{"compound": "a free-standing (001) film of 6 cation layers cut from monoclinic (P21/c) ZrO2", "system": "2×1 cell, bare, doped with 2 Gd for Zr and 1 O vacancy per 54 Å² cell, dopants in the second cation layer", "method": "r²SCAN on r²SCAN+rVV10 geometries", "remark": "the same calculation in r2SCAN+rVV10 missed its lab check; includes a lasting rearrangement of the host; includes the doped film's leaving its phase with the dopants in the middle", "segregation energy (mid-film reference, negative values favorable) [eV per Gd]": -0.296}